| Formula | Case | Theory | Remark | Result |
|---|---|---|---|---|
| amorphous In-Ga-Zn-O (In:Ga:Zn = 2:1:1) | O atom (bonded to 2 In and 1 Zn; 3.82 Å from the defect) at interstitial H (charge -1; as H on metal; nearest metals In at 1.9 Å, In at 1.9 Å, In at 2.9 Å, Zn at 3.3 Å and Ga at 3.4 Å) | HSE06 on r²SCAN geometries | such values missed their lab check; a learned potential made the glass; usually not the lowest form at this charge; the sign means little, as η is near 1 | ¹⁷O quadrupolar coupling constant C_Q -5.32 MHz |
| amorphous In-Ga-Zn-O (In:Ga:Zn = 1:1:4) | O atom (bonded to 1 In and 3 Zn at 1.90 to 2.46 Å), pristine, quenched model 1 | LAK on r²SCAN geometries | such values missed their lab check; a learned potential made the glass | ¹⁷O quadrupolar coupling constant C_Q 2.24 MHz |
| amorphous InGaZnO4 generated with a cooling rate of 270 K/ps | O atom (bonded to 2 In and 2 Zn; 3.92 Å from the defect) at interstitial H (charge -1; as H on metal; nearest metals Ga at 1.7 Å, Ga at 1.8 Å, Ga at 2.5 Å, In at 2.8 Å and Ga at 3.2 Å) | DFT (r2SCAN) | such values missed their lab check; a learned potential made the glass; usually not the lowest form at this charge; includes a lasting rearrangement of the glass; the sign means little, as η is near 1 | ¹⁷O quadrupolar coupling constant C_Q 2.15 MHz; electric field gradient asymmetry parameter 0.99 |
| amorphous In-Ga-Zn-O (In:Ga:Zn = 3:2:1) | O atom (bonded to 1 In, 1 Ga and 1 Zn; 3.21 Å from the defect) at an O vacancy holding one H (charge -1; as H on metal; the missing O was bonded to 2 In and 1 Zn; nearest metals In at 2.0 Å, Zn at 2.3 Å, In at 2.5 Å, Ga at 2.8 Å and Ga at 3.4 Å) | LAK on r²SCAN geometries | such values missed their lab check; a learned potential made the glass; it may ionize in a larger cell; metals trap two of the electrons, and in HSE06 such forms are almost never as stable as charge +1 | ¹⁷O quadrupolar coupling constant C_Q -5.01 MHz |
| amorphous In-Ga-Zn oxide (In:Ga:Zn = 3:1:1) | O atom (bonded to 4 In; 2.79 Å from the defect) at interstitial H (charge -1; as H on metal; nearest metals Zn at 1.7 Å, In at 1.9 Å, Zn at 2.3 Å, In at 2.7 Å and In at 3.3 Å) | LAK on r²SCAN geometries | such values missed their lab check; a learned potential made the glass; usually not the lowest form at this charge; includes a lasting rearrangement of the glass | ¹⁷O quadrupolar coupling constant C_Q 1.24 MHz |
| amorphous In-Ga-Zn-O (In:Ga:Zn = 3:1:2) | O atom (bonded to 2 Ga and 1 Zn at 1.84 to 2.02 Å), pristine, quenched model 6 | LAK on r²SCAN geometries | such values missed their lab check; a learned potential made the glass | ¹⁷O quadrupolar coupling constant C_Q -2.88 MHz |
| indium gallium oxide (amorphous, 3 In per 1 Ga) | O atom (bonded to 4 In at 2.12 to 2.27 Å), pristine, quenched model 3 | HSE06 on r²SCAN geometries | such values missed their lab check; a learned potential made the glass | ¹⁷O quadrupolar coupling constant C_Q -1.78 MHz |
| amorphous In-Ga oxide (In:Ga = 1:1) | O atom (bonded to 2 In and 1 Ga; 2.46 Å from the defect) at an O vacancy holding one H (charge -1; as H on metal; the missing O was bonded to 1 In and 2 Ga; nearest metals In at 1.5 Å, Ga at 1.7 Å, Ga at 2.7 Å, Ga at 3.5 Å and In at 3.7 Å) | LAK on r²SCAN geometries | such values missed their lab check; a learned potential made the glass; metals trap two of the electrons, and in HSE06 such forms are almost never as stable as charge +1 | ¹⁷O quadrupolar coupling constant C_Q 4.03 MHz |
| amorphous In-Ga-Zn-O (In:Ga:Zn = 2:1:2) | O atom (bonded to 1 In, 1 Ga and 2 Zn; to 1 Ga and 2 Zn without the defect; 2.64 Å from the defect) at interstitial H (charge -1; as H on metal; nearest metals Zn at 1.8 Å, In at 1.8 Å, Zn at 3.0 Å, Ga at 3.0 Å and In at 3.0 Å) | LAK on r²SCAN geometries | such values missed their lab check; a learned potential made the glass; usually not the lowest form at this charge; includes a lasting rearrangement of the glass; the sign means little, as η is near 1 | ¹⁷O quadrupolar coupling constant C_Q 3.73 MHz |
| amorphous In-Ga-Zn-O (In:Ga:Zn = 1:3:2) | O atom (bonded to 1 In, 1 Ga and 1 Zn; 3.14 Å from the defect) at an O vacancy holding one H (charge +1; as H on metal; the missing O was bonded to 1 In and 2 Ga; nearest metals Ga at 1.9 Å, Ga at 1.9 Å, In at 2.7 Å, Zn at 3.4 Å and In at 3.5 Å) | LAK on r²SCAN geometries | such values missed their lab check; a learned potential made the glass | ¹⁷O quadrupolar coupling constant C_Q 5.27 MHz |
| amorphous In-Ga-Zn-O (In:Ga:Zn = 5:1:3) | O atom (bonded to 4 In; 3.73 Å from the defect) at an O vacancy holding one H (charge +1; as H on metal; the missing O was bonded to 2 In, 1 Ga and 1 Zn; nearest metals In at 2.0 Å, In at 2.2 Å, Zn at 2.5 Å, Ga at 2.8 Å and Zn at 3.6 Å) | DFT (r2SCAN) | such values missed their lab check; a learned potential made the glass; the structure isn't a minimum in HSE06; the sign means little, as η is near 1 | ¹⁷O quadrupolar coupling constant C_Q -2.42 MHz; electric field gradient asymmetry parameter 0.94 |
| gallium zinc oxide (amorphous, 1 Ga per 5 Zn) | O atom (bonded to 2 Ga and 1 Zn; 2.53 Å from the defect) at an O vacancy (charge +2; the missing O was bonded to 1 Ga and 3 Zn; nearest metals Zn at 2.3 Å, Zn at 2.4 Å, Ga at 2.7 Å, Zn at 2.7 Å and Zn at 3.2 Å) | DFT (r2SCAN) | such values missed their lab check; a learned potential made the glass | ¹⁷O quadrupolar coupling constant C_Q 4.15 MHz; electric field gradient asymmetry parameter 0.54 |
| amorphous Ga2O3 | O atom (bonded to 4 Ga at 1.85 to 2.10 Å), defect-free, quenched sample 4 | LAK on r²SCAN geometries | such values missed their lab check; a learned potential made the glass | ¹⁷O quadrupolar coupling constant C_Q 2.74 MHz |
| amorphous In-Ga-Zn oxide (In:Ga:Zn = 1:3:6) | O atom (bonded to 1 Ga and 2 Zn; 3.56 Å from the defect) at interstitial H (charge -1; as a hydroxyl; nearest metals Ga at 2.4 Å, Zn at 2.5 Å, Zn at 2.6 Å, Zn at 2.7 Å and Ga at 2.9 Å) | DFT (r2SCAN) | such values missed their lab check; a learned potential made the glass; metals trap two of the electrons, and in HSE06 such forms are almost never as stable as charge +1; includes a lasting rearrangement of the glass; the sign means little, as η is near 1 | ¹⁷O quadrupolar coupling constant C_Q -4.76 MHz; electric field gradient asymmetry parameter 0.98 |
| amorphous In-Zn oxide (In:Zn = 1:3) | O atom (bonded to 2 In and 2 Zn; 2.89 Å from the defect) at an O vacancy (charge 0; the missing O was bonded to 1 In and 3 Zn; nearest metals Zn at 1.7 Å, Zn at 1.8 Å, In at 2.0 Å, Zn at 2.4 Å and In at 3.3 Å) | LAK on r²SCAN geometries | such values missed their lab check; a learned potential made the glass | ¹⁷O quadrupolar coupling constant C_Q -1.61 MHz |
| amorphous In-Ga-Zn-O (In:Ga:Zn = 2:2:1) | O atom (bonded to 1 In and 2 Ga at 1.84 to 2.22 Å), pristine, quenched model 8 | r²SCAN with semicore states | such values missed their lab check; a learned potential made the glass | ¹⁷O quadrupolar coupling constant C_Q 5.50 MHz |